- monoclinic B₃Ni₄: DFT-PBEsol average Ni-site bond length (first coordination sphere) 2.079 Å
- TiNi3Si3Ge in Pm: DFT-PBE average Ni-site bond length (first coordination sphere) 2.560 Å